Computed values

orthorhombic Ti4Pb3SrO12 in Amm2, neutral oxygen self-interstitial (O_i), supercell size: 40 atoms, reference: pure elements by hybrid DFT (HSE06) (remark: doubtful: the cell isn't fully relaxed) → formation enthalpy 1.40 eV
tetragonal ZrY2As3 in I4/mmm, (110) surface, film 5.6 angstroms in thickness by DFT (PBEsol) → surface energy 0.77 J/m²
monoclinic CrV2Nb in C2/m by DFT (r2SCAN) → bulk modulus 199 GPa
La4RuIr in Cmmm, (100) surface, 18.8 Å film by DFT (r2SCAN) → mean density of states in a window of roughly ±0.2 eV centred on E_F 0.647 states/eV per atom
cubic InPd7 in Fm-3m, zinc substituting for indium (Zn_In), site fraction 1/4 by hybrid DFT (HSE06) → mean density of states in a window of roughly ±0.4 eV centred on E_F 0.924 states/eV per atom
monoclinic Cu5Rh in C2/m, (010) surface, film 7.3 angstroms in thickness by hybrid DFT (HSE06) (remark: doubtful: it includes the strain energy of another functional's geometry) → surface energy 1.58 J/m²
monoclinic AgRhTe4 in P2/m, cadmium substituting for silver (Cd_Ag), site fraction 1/4 by DFT (LDA) → mean density of states in a window of roughly ±0.4 eV centred on E_F 0.414 states/eV per atom
Cs2AsF5 in I4mm, (100) surface, 9.9 Å film by hybrid DFT (HSE06) → calculated band-gap energy 5.79 eV